{"compound": "gaseous WHBr4", "method": "ωB97M-V//PBE0-D3(BJ)", "ground-state spin multiplicity": 2}
{"compound": "gaseous Cu(OMe)⁺", "system": "cation of: methoxocopper", "method": "ωB97M-V//ωB97X-D3(BJ)", "ground-state spin multiplicity": 2}
{"compound": "gaseous WBr⁻", "system": "anion of: tungsten monobromide", "method": "ωB97M-V//ωB97X-D3(BJ)", "remark": "a ground state's spin is unsure", "ground-state spin multiplicity": 5}
{"compound": "gaseous CuHF⁺", "system": "rearranged, cation of: fluorohydridocopper", "method": "ωB97M-V//ωB97X-D3(BJ)", "ground-state spin multiplicity": 1}
{"compound": "gaseous ReBr⁺", "system": "cation of: rhenium monobromide", "method": "ωB97M-V//ωB97X-D3(BJ)", "ground-state spin multiplicity": 6}
{"compound": "gaseous FeI⁺", "system": "cation of: iron monoiodide", "method": "ωB97M-V//ωB97X-D3(BJ)", "ground-state spin multiplicity": 5}
{"compound": "gaseous FeF(CO)", "system": "name: carbonylfluoroiron", "method": "ωB97M-V//ωB97X-D3(BJ)", "ground-state spin multiplicity": 4}
{"compound": "gaseous MoCl(OH)4", "method": "ωB97M-V//PBE0-D3(BJ)", "ground-state spin multiplicity": 2}